Relaxed structures from a DFT study of the reaction GaH(g) → GaH* (adsorption of a growth species) on clean InN(000-1)-2×2 with In adatoms

They can include metastable forms and reference structures, such as a clean host or a free molecule. Learned potentials proposed many of the starting structures, and made any amorphous part.

A slab (GaH19In51N51), relaxed in r2SCAN+rVV10 with the first 45 atoms held:
122
Lattice="12.2549 0 0 -6.1275 10.6131 0 0 0 27.5" pbc="T T F"
H 3.659 0.852 6
H 9.687 2.743 6
H -1.092 3.481 6
H -2.468 4.389 6
H 3.56 6.281 6
H 5.036 7.019 6
H 3.659 7.927 6
H -2.567 9.818 6
H -1.092 10.556 6
N 4.085 0 6.337
N -2.042 3.538 6.337
N 4.085 7.075 6.337
H 10.213 0 6.707
H 1.021 1.769 6.707
H 7.149 1.769 6.707
H 4.085 3.538 6.707
H 1.021 5.307 6.707
H 7.149 5.307 6.707
H -2.043 7.075 6.707
H -5.106 8.844 6.707
H 1.021 8.844 6.707
In 4.085 0 8.457
In 10.213 0 8.457
In 1.021 1.769 8.457
In 7.149 1.769 8.457
In -2.042 3.538 8.457
In 4.085 3.538 8.457
In 1.021 5.307 8.457
In 7.149 5.307 8.457
In -2.043 7.075 8.457
In 4.085 7.075 8.457
In -5.106 8.844 8.457
In 1.021 8.844 8.457
N 2.042 0 9.145
N 8.17 0 9.145
N -1.021 1.769 9.145
N 5.106 1.769 9.145
N 2.042 3.538 9.145
N 8.17 3.538 9.145
N -1.021 5.307 9.145
N 5.106 5.307 9.145
N -4.085 7.075 9.145
N 2.042 7.075 9.145
N -1.021 8.844 9.145
N 5.106 8.844 9.145
In 2.056 0.007 11.318
In 8.178 0.019 11.295
In 5.095 1.767 11.296
In 11.22 1.776 11.311
In 2.04 3.528 11.302
In 8.188 3.535 11.322
In -1.038 5.292 11.299
In 5.095 5.297 11.3
In -4.067 7.078 11.296
In 2.042 7.063 11.304
In 5.109 8.848 11.289
In -1.036 8.85 11.302
N 1.019 8.85 11.935
N 4.098 0.005 12.05
N 1.004 1.763 12.001
N 7.126 1.778 12
N 4.084 3.528 12.034
N 1.001 5.298 11.991
N 7.143 5.31 11.956
N -2.02 7.07 12.036
N 4.092 7.082 11.983
N -5.106 8.846 11.982
N 4.096 10.604 12.024
N -2.031 3.539 12.074
In 0.946 5.274 14.139
In 7.14 5.316 14.097
In 4.113 7.092 14.122
In -5.089 8.839 14.13
In 1.027 8.882 14.062
In 4.122 0.031 14.219
In 0.948 1.751 14.157
In 7.076 1.806 14.157
In 4.07 3.509 14.203
In -1.975 7.051 14.205
In 4.11 10.596 14.188
In -2.023 3.531 14.263
N 8.157 0.036 14.74
N 2.03 7.069 14.668
N 2.052 0.002 14.778
N 2.005 3.527 14.794
N 8.148 3.554 14.769
N 5.088 5.319 14.823
N -4.051 7.071 14.754
N -0.963 8.853 14.883
N 11.196 1.729 14.977
N 5.149 8.811 14.957
N 5.082 1.788 15.088
N -1.019 5.304 15.098
In 1.919 7.084 16.751
In 2 0.127 16.911
In 8.119 0.168 16.86
In 1.87 3.406 16.928
In 8.091 3.628 16.914
In 8.191 6.953 16.886
In 5.213 5.34 16.963
In -0.789 8.883 17.028
In 5.28 8.813 17.138
In 11.167 1.674 17.221
In 5.091 1.823 17.378
In -1.083 5.245 17.394
N 0.947 1.722 17.716
N 7.145 5.345 17.682
N -4.883 8.825 17.7
N 1.269 8.898 17.675
N 7.213 1.852 17.807
N 10.052 3.428 17.845
N 3.931 3.729 17.756
N 1.114 5.321 17.753
N -2.045 7.232 17.789
N 3.926 10.352 17.825
N -2.086 10.497 17.789
N 3.828 7.146 17.928
Ga 2.906 8.925 18.817
In 2.975 5.317 18.913
In -3.057 8.85 18.912
In 8.772 2.348 19.56
H 2.86 8.814 20.357

A slab (GaH19In51N51), relaxed in r2SCAN+rVV10 with the first 45 atoms held:
122
Lattice="12.2549 0 0 -6.1275 10.6131 0 0 0 27.5" pbc="T T F"
H 3.659 0.852 6
H 9.687 2.743 6
H -1.092 3.481 6
H -2.468 4.389 6
H 3.56 6.281 6
H 5.036 7.019 6
H 3.659 7.927 6
H -2.567 9.818 6
H -1.092 10.556 6
N 4.085 0 6.337
N -2.042 3.538 6.337
N 4.085 7.075 6.337
H 10.213 0 6.707
H 1.021 1.769 6.707
H 7.149 1.769 6.707
H 4.085 3.538 6.707
H 1.021 5.307 6.707
H 7.149 5.307 6.707
H -2.043 7.075 6.707
H -5.106 8.844 6.707
H 1.021 8.844 6.707
In 4.085 0 8.457
In 10.213 0 8.457
In 1.021 1.769 8.457
In 7.149 1.769 8.457
In -2.042 3.538 8.457
In 4.085 3.538 8.457
In 1.021 5.307 8.457
In 7.149 5.307 8.457
In -2.043 7.075 8.457
In 4.085 7.075 8.457
In -5.106 8.844 8.457
In 1.021 8.844 8.457
N 2.042 0 9.145
N 8.17 0 9.145
N -1.021 1.769 9.145
N 5.106 1.769 9.145
N 2.042 3.538 9.145
N 8.17 3.538 9.145
N -1.021 5.307 9.145
N 5.106 5.307 9.145
N -4.085 7.075 9.145
N 2.042 7.075 9.145
N -1.021 8.844 9.145
N 5.106 8.844 9.145
In 5.11 1.758 11.289
In 11.219 1.769 11.302
In 2.038 3.549 11.29
In 8.193 3.534 11.31
In -1.038 5.314 11.299
In 5.095 5.322 11.3
In -4.071 7.078 11.307
In 2.044 7.085 11.317
In -1.035 8.843 11.311
In 5.095 8.839 11.296
In -4.073 10.593 11.309
In 2.052 10.606 11.303
N 1.02 1.76 11.935
N 4.094 0.009 12.033
N 7.149 1.769 11.982
N -2.021 3.542 12.045
N 4.093 3.531 11.974
N 1.001 5.317 11.991
N 7.143 5.299 11.956
N 4.083 7.084 12.043
N 1.004 8.847 12.001
N 7.126 8.837 12
N 4.099 10.607 12.041
N -2.03 7.074 12.065
In 1.028 1.73 14.062
In 7.167 1.774 14.129
In 4.114 3.521 14.113
In 0.946 5.34 14.139
In 7.14 5.297 14.096
In 4.11 0.018 14.197
In -1.976 3.561 14.213
In 4.071 7.104 14.212
In 7.076 8.808 14.157
In 0.948 8.862 14.157
In 4.123 10.581 14.211
In -2.023 7.083 14.254
N 2.031 3.545 14.667
N -4.099 10.578 14.744
N 8.203 3.542 14.757
N 5.088 5.292 14.824
N 2.004 7.086 14.797
N 8.149 7.059 14.766
N 2.052 10.61 14.776
N -0.963 1.758 14.883
N 5.149 1.804 14.956
N -1.059 8.882 14.978
N -1.019 5.311 15.098
N 5.082 8.827 15.089
In 1.921 3.529 16.75
In 8.19 3.661 16.888
In 8.092 6.985 16.91
In 1.868 7.207 16.929
In -4.137 10.444 16.864
In 2.002 10.486 16.909
In -0.788 1.729 17.028
In 5.213 5.271 16.964
In 5.281 1.8 17.138
In -1.088 8.938 17.222
In -1.084 5.369 17.394
In 5.092 8.789 17.378
N 1.269 1.717 17.677
N 7.373 1.787 17.7
N 7.146 5.27 17.683
N 0.947 8.893 17.717
N 10.17 0.114 17.79
N 3.926 0.262 17.825
N 10.21 3.381 17.788
N 1.114 5.291 17.754
N 3.931 6.884 17.756
N -2.204 7.186 17.845
N -5.042 8.759 17.808
N 3.828 3.466 17.93
Ga 2.908 1.689 18.817
In 9.199 1.762 18.912
In 2.974 5.296 18.912
In -3.487 8.256 19.561
H 2.861 1.8 20.357

A slab (GaH19In51N51), relaxed in r2SCAN+rVV10 with the first 45 atoms held:
122
Lattice="12.2549 0 0 -6.1275 10.6131 0 0 0 27.5" pbc="T T F"
H 3.659 0.852 6
H 9.687 2.743 6
H -1.092 3.481 6
H -2.468 4.389 6
H 3.56 6.281 6
H 5.036 7.019 6
H 3.659 7.927 6
H -2.567 9.818 6
H -1.092 10.556 6
N 4.085 0 6.337
N -2.042 3.538 6.337
N 4.085 7.075 6.337
H 10.213 0 6.707
H 1.021 1.769 6.707
H 7.149 1.769 6.707
H 4.085 3.538 6.707
H 1.021 5.307 6.707
H 7.149 5.307 6.707
H -2.043 7.075 6.707
H -5.106 8.844 6.707
H 1.021 8.844 6.707
In 4.085 0 8.457
In 10.213 0 8.457
In 1.021 1.769 8.457
In 7.149 1.769 8.457
In -2.042 3.538 8.457
In 4.085 3.538 8.457
In 1.021 5.307 8.457
In 7.149 5.307 8.457
In -2.043 7.075 8.457
In 4.085 7.075 8.457
In -5.106 8.844 8.457
In 1.021 8.844 8.457
N 2.042 0 9.145
N 8.17 0 9.145
N -1.021 1.769 9.145
N 5.106 1.769 9.145
N 2.042 3.538 9.145
N 8.17 3.538 9.145
N -1.021 5.307 9.145
N 5.106 5.307 9.145
N -4.085 7.075 9.145
N 2.042 7.075 9.145
N -1.021 8.844 9.145
N 5.106 8.844 9.145
In 8.167 0.003 11.299
In 5.108 1.766 11.293
In 11.212 1.777 11.304
In 8.17 3.531 11.317
In 2.05 3.551 11.304
In -1.025 5.306 11.293
In 5.092 5.316 11.31
In -4.081 7.074 11.299
In 2.057 7.067 11.31
In -1.027 8.842 11.317
In 5.103 8.838 11.296
In -4.068 10.599 11.304
N 1.016 1.761 11.913
N 4.099 0.009 12.025
N 7.136 1.767 12.025
N 4.103 3.529 12.015
N -2.042 3.555 12.025
N 1.005 5.318 12.015
N 7.137 5.305 11.973
N -2.038 7.063 12.025
N 1.025 8.834 11.973
N 7.138 8.842 12.003
N 4.088 10.603 12.003
N 4.092 7.088 12.051
In 1.011 1.751 14.043
In 7.108 5.307 14.118
In 1.041 8.81 14.117
In 4.125 0.03 14.189
In 7.108 1.759 14.193
In 4.124 3.509 14.18
In -2.037 3.587 14.189
In 0.977 5.326 14.179
In -2.031 7.036 14.193
In 4.103 7.106 14.221
In 7.13 8.845 14.161
In 4.095 10.597 14.161
N 2.037 3.527 14.665
N 2.053 0.006 14.755
N -1.021 1.781 14.756
N 8.153 3.543 14.784
N 8.158 7.066 14.782
N -1.008 8.833 14.784
N 2.04 10.598 14.783
N 5.083 5.309 14.872
N 2.056 7.057 14.872
N 5.124 8.875 15.033
N 5.108 1.768 15.091
N -1.023 5.308 15.09
In 1.97 3.413 16.774
In 2.014 0.125 16.894
In -0.899 1.807 16.894
In 8.06 3.653 16.921
In 8.073 6.949 16.921
In -0.866 8.807 16.921
In 1.982 10.465 16.921
In 5.123 5.263 17.039
In 1.995 7.068 17.038
In 5.19 8.989 17.254
In 5.091 1.758 17.379
In -1.023 5.288 17.379
N 10.138 0.167 17.737
N 1.029 1.782 17.663
N 10.106 3.419 17.748
N 7.085 5.306 17.725
N 1.053 8.788 17.725
N -4.924 8.863 17.737
N -2.092 10.462 17.747
N 7.288 1.746 17.751
N 3.921 3.592 17.777
N 1.15 5.192 17.776
N 4.125 7.146 17.81
N -2.132 7.184 17.752
In 9.179 1.779 18.891
In -3.049 8.839 18.891
In 2.741 4.747 19.252
Ga 4.037 6.997 19.653
H 4.566 7.905 20.781

A slab (GaH19In51N51), relaxed in r2SCAN+rVV10 with the first 45 atoms held:
122
Lattice="12.2549 0 0 -6.1275 10.6131 0 0 0 27.5" pbc="T T F"
H 3.659 0.852 6
H 9.687 2.743 6
H -1.092 3.481 6
H -2.468 4.389 6
H 3.56 6.281 6
H 5.036 7.019 6
H 3.659 7.927 6
H -2.567 9.818 6
H -1.092 10.556 6
N 4.085 0 6.337
N -2.042 3.538 6.337
N 4.085 7.075 6.337
H 10.213 0 6.707
H 1.021 1.769 6.707
H 7.149 1.769 6.707
H 4.085 3.538 6.707
H 1.021 5.307 6.707
H 7.149 5.307 6.707
H -2.043 7.075 6.707
H -5.106 8.844 6.707
H 1.021 8.844 6.707
In 4.085 0 8.457
In 10.213 0 8.457
In 1.021 1.769 8.457
In 7.149 1.769 8.457
In -2.042 3.538 8.457
In 4.085 3.538 8.457
In 1.021 5.307 8.457
In 7.149 5.307 8.457
In -2.043 7.075 8.457
In 4.085 7.075 8.457
In -5.106 8.844 8.457
In 1.021 8.844 8.457
N 2.042 0 9.145
N 8.17 0 9.145
N -1.021 1.769 9.145
N 5.106 1.769 9.145
N 2.042 3.538 9.145
N 8.17 3.538 9.145
N -1.021 5.307 9.145
N 5.106 5.307 9.145
N -4.085 7.075 9.145
N 2.042 7.075 9.145
N -1.021 8.844 9.145
N 5.106 8.844 9.145
In 8.183 0.013 11.29
In 5.102 1.767 11.296
In 11.227 1.777 11.317
In 2.053 3.544 11.296
In 8.178 3.537 11.314
In -1.025 5.299 11.293
In 5.092 5.303 11.31
In -4.088 7.08 11.302
In 2.054 7.06 11.319
In -1.043 8.841 11.304
In 5.108 8.84 11.293
In -4.084 10.608 11.314
N 1.016 8.848 11.914
N 4.087 0.009 12.012
N 1.025 1.776 11.973
N 7.138 1.772 12.003
N -2.039 3.549 12.034
N 4.093 3.525 12.042
N 1.005 5.296 12.015
N 7.137 5.305 11.973
N -2.041 7.057 12.016
N 4.102 7.083 12.024
N 7.136 8.847 12.025
N 4.1 10.603 12.016
In 1.011 8.861 14.043
In 1.041 1.803 14.118
In 7.108 5.305 14.117
In 4.095 0.015 14.169
In 7.13 1.767 14.161
In 4.102 3.507 14.213
In -2.032 3.577 14.201
In 0.977 5.286 14.18
In -2.037 7.025 14.18
In 4.124 7.103 14.188
In 7.109 8.854 14.193
In 4.125 10.583 14.181
N 2.036 7.085 14.667
N 2.039 0.014 14.784
N -1.008 1.778 14.784
N 8.157 3.547 14.785
N 8.154 7.069 14.782
N -1.021 8.829 14.755
N 2.054 10.606 14.754
N 2.057 3.555 14.87
N 5.084 5.301 14.872
N 5.124 1.738 15.033
N -1.023 5.307 15.09
N 5.108 8.847 15.091
In 1.969 7.199 16.776
In 1.98 0.147 16.922
In -0.867 1.803 16.922
In 8.071 3.663 16.923
In 8.061 6.959 16.919
In -0.9 8.803 16.894
In 2.015 10.488 16.893
In 1.996 3.544 17.037
In 5.123 5.348 17.038
In 5.19 1.623 17.254
In -1.023 5.323 17.379
In 5.091 8.854 17.38
N 10.163 0.15 17.748
N 7.331 1.749 17.737
N 1.052 1.825 17.725
N 7.085 5.307 17.725
N -2.149 7.193 17.749
N 1.028 8.832 17.662
N -2.118 10.445 17.736
N 10.123 3.428 17.751
N 4.125 3.466 17.811
N 1.15 5.419 17.777
N 3.922 7.019 17.775
N -4.967 8.866 17.751
In 9.206 1.773 18.892
In -3.077 8.833 18.89
In 2.741 5.867 19.253
Ga 4.043 3.618 19.654
H 4.579 2.713 20.781
